{"compound": "otherwise clean AlN(10-10)", "system": "reaction C2H5* + H* → C2H6(g) (recombinative desorption) at two bonded surface atoms (Al-C2H5 and N-H), 1.23 nm² cell", "method": "transition-state theory on ωB97M-V//r²SCAN+rVV10", "remark": "r2SCAN+rVV10 missed its lab check on barriers", "log10 of the rate constant of crossing the barrier in s⁻¹ (1100 °C)": 6.2, "log10 of the rate constant of crossing the barrier in s⁻¹ (1350 °C)": 7.3, "log10 of the rate constant of crossing the barrier in s⁻¹ (1600 °C)": 8.1}
{"compound": "otherwise adsorbate-free Si(001)-(2×1)", "system": "reaction Ge2H5* → GeH2* + GeH3* (decomposition of an adsorbed fragment; the group's GeH3 moves to a surface Si atom that is two bonds from its site, and its Ge atom bonds to a surface Si atom that is three or more bonds from its site) at the two atoms of one dimer (Si-Ge2H5 and Si-H), surface supercell of 2.36 nm²", "method": "rev-vdW-DF2//r²SCAN+rVV10", "remark": "not checked against measurements; the surface rearranged as it relaxed", "reaction energy (to the product, at the best site found) [eV]": -0.74}
{"compound": "a-In–Ga–Zn–O with cation ratio In:Ga:Zn = 1:3:2", "system": "Ga atom (bonded to 4 O; 3.96 Å from the defect) at an O vacancy holding two H (charge 0; as two H on metals; the missing O was bonded to 2 Ga and 1 Zn; nearest metals Ga at 1.7 Å, Zn at 2.0 Å, Ga at 2.0 Å, Ga at 3.1 Å and In at 3.4 Å)", "method": "r2SCAN", "remark": "not checked against measurements; a learned potential made the glass; with the core hole its sign may differ", "initial-state Ga 1s binding-energy shift (relative to its element's mean in the defect-free film) [eV]": 0.05, "initial-state Ga 1s binding-energy shift (relative to the same atom without the defect) [eV]": -0.06}
{"compound": "Mo(110) surface reaction step Zn(C2H5)2(s) + MoOF4(s) → Zn(C2H5)2F(s) + MoOF3(s), with (s) denoting an adsorbed surface species", "method": "harmonic transition-state theory on RPBE//rev-vdW-DF2", "remark": "a bond is so stretched that an adsorbate may be little more than its pieces; the barrier may be too low, as DFT didn't follow the whole path", "log10 of the backward rate constant in s⁻¹ (300 °C, per site at unit coverages)": 3.4}
{"compound": "VSi2 (vanadium disilicide)", "space_group": "P6_222", "system": "titanium on the vanadium site", "method": "PBEsol + defect scattering theory", "remark": "not checked against measurements; only the initial slope, as a whole at.% may add far less", "residual resistivity in the dilute limit (averaged over directions) [μΩ cm per at.%]": 18.0}
{"compound": "Si–Si bond cleavage in Si(GeH3)(SiH3)(OH)-SiH3 (SiGe cluster model) by H2O in aqueous solution", "system": "extra explicit H2O: 3, medium: pure water, path: associative, not the lowest found", "method": "r²SCAN-D4/SMD//B3LYP-D4", "remark": "this method missed its lab check", "Gibbs energy barrier at 25 °C (largest rise from the reactants or any minimum reached first) [kJ/mol]": 105.6}
{"compound": "alpha-quartz silica", "space_group": "P3_221", "system": "nitrogen interstitial defect, charge -2, spin 1/2, about C1 symmetry, nucleus: Si with 4 O at 1.68 to 1.76 Å and 1 N at 1.73 Å, 1.73 Å from the atom with the most spin", "method": "PBEsol on HSE06 geometries", "remark": "this charge is never the stable one; the isotropic part lacks core polarization", "isotropic ²⁹Si hyperfine coupling a [MHz]": 25.5, "axial ²⁹Si hyperfine coupling b (A∥ = a + 2b) [MHz]": -3.34}
{"compound": "gas-phase dissociation Ti(NH2)2(NMe2)2⁻ → Ti(NH2)2(NMe2)⁻ + NMe2", "method": "ωB97M-V//ωB97X-D3(BJ)", "remark": "not checked against measurements; a ground state's spin is unsure; spin-contaminated", "dissociation energy at 0 K [eV]": 3.60}
{"compound": "Langmuir–Hinshelwood step Nb(CH3)* + H* → Nb* + CH4* on Si-terminated NbSi2(10-12)", "method": "r²SCAN+rVV10//rev-vdW-DF2", "remark": "this method puts whole depositions too far uphill; the surface itself rearranges", "reaction energy (each species adsorbed separately) [eV]": 0.22}
{"compound": "the second transition state in the aqueous cleavage of the Si-O bond of SiF2-O in the ring SiF2O(SiH2O)4 (a cluster model of SiO2) by F⁻", "system": "3 further explicit waters, etchant at 1 mol/L, associative path; at this point: Si-O forms", "method": "ωB97M-V/SMD//B3LYP-D4", "Si-O Wiberg bond order (bond to the leaving group)": 0.65, "intrinsic atomic orbital charge on the central Si [e]": 1.97, "intrinsic atomic orbital charge on the leaving O [e]": -1.02, "Si-O Wiberg bond order (forming bond)": 0.07}
{"compound": "an isolated pair of neutral Cl and Re atoms", "system": "lowest electronic state found, relative to the separate atoms", "method": "scalar-relativistic Hartree-Fock", "remark": "not checked against measurements; lacks spin-orbit coupling, which matters here", "interaction energy (1 Å apart) [eV]": 137.8, "interaction energy (1.1 Å apart) [eV]": 89.59, "interaction energy (1.2 Å apart) [eV]": 58.29, "interaction energy (1.3 Å apart) [eV]": 38.14, "interaction energy (1.4 Å apart) [eV]": 24.47, "interaction energy (1.5 Å apart) [eV]": 15.30}
{"compound": "clean NiSi(010) surface (indexed in Pnma with b as the shortest axis)", "system": "C atom (in C3H5O; bonded to 3 H and C) of reacted EtCOOH (split into C3H5O (on Ni and Si) and OH (on Si)), surface coverage 0.89 nm⁻²", "method": "PBEsol ΔSCF on r²SCAN+rVV10 geometries", "remark": "not checked against measurements; the thin slab distorts; the surface is metastable, as it has a lower form; other products may be lower", "core-level C 1s binding-energy shift (relative to C bonded to 3 H and C in gaseous EtCOOH, after adding the adsorbate-free surface's work function) [eV]": -1.82}
{"compound": "oxygen vacancy close to the interface between amorphous Al2O3 and (-201) β-Ga2O3", "system": "3.1 Å into the β-Ga2O3 from interface 2, at a site bonded to 3 Ga", "method": "HSE06", "remark": "one site in one model; this method missed its lab check; includes rebonding", "mass-weighted displacement ΔQ between the charge states (+2/0) [amu^½ Å]": 14.3}
{"compound": "rutile TiO2 with 2 Ga for Ti and 1 O vacancy in 8 formula units", "system": "lowest arrangement found, (110) film clamped to the lattice of IrO2, space group P1, the ideal rutile cell's axes a ≤ b", "method": "PBEsol on r²SCAN+rVV10 geometries", "remark": "not checked against measurements; for one orientation of the dopants", "mean Born effective charge of O along a [e]": -2.66, "mean Born effective charge of O along b [e]": -2.80, "mean Born effective charge of O along c [e]": -3.09}
{"compound": "gaseous Hdmap", "system": "name: 1-dimethylamino-2-propanol", "method": "ωB97M-V//ωB97X-D3(BJ)", "vertical ionization energy [eV]": 8.76, "adiabatic ionization energy [eV]": 7.53}
{"compound": "the aqueous equilibrium [Ru(C2H3O2)(H2O)5]²⁺ + C2H3O2⁻ ⇌ [Ru(C2H3O2)2(H2O)4]⁺ + H2O", "system": "ligand, in any protonation state: acetate", "method": "PBE0-D3(BJ)/SMD//B3LYP-D4 with no outer waters", "remark": "the same calculation in ωB97M-V/SMD missed its lab check; the method's mean absolute error on like measurements is 8.8 log units", "log10 of the binding constant at 25 °C": 13.0}